Calculated properties

ordered CdSe0.5S0.5 in #115, [100] axis strained uniaxially by -1% / DFT-PBE / computed lowest direct band-gap energy E_dir: 0.801 eV
alpha-lithium nitride / hybrid DFT (HSE06) / computed lowest direct band-gap energy E_dir: 2.189 eV